First-principles data

According to PBEsol, CsK3Ag4O4 (Imm2, #44) has an average volume per atom of 22.9 Å^3/atom.